Computed values

We ran GGA-PBE on Al3As2Sb (I-4m2, tetragonal) and found that its frequency of the lowest Γ-point optical mode (negative values denote imaginary frequencies) is 71.32 cm⁻¹. When Ba2SnPbO6 (P4/mmm) is calculated with GGA-PBEsol, the frequency of the lowest Γ-point optical mode (negative values denote imaginary frequencies) is 73.63 cm⁻¹. When Li2IrZn (F-43m) is calculated with GGA-PBEsol, the frequency of the lowest Γ-point optical mode (negative values denote imaginary frequencies) is 166.1 cm⁻¹. We ran GGA-PBEsol on In2Sc2YN5 (Imm2, orthorhombic) (under biaxial strain of +1.6% in the (001) plane, other dimensions fixed) and found that its frequency of the lowest Γ-point optical mode (negative values denote imaginary frequencies) is 88.85 cm⁻¹, its average ε∞ is 9.668 and its static refractive index n(0) averaged over directions is 3.109.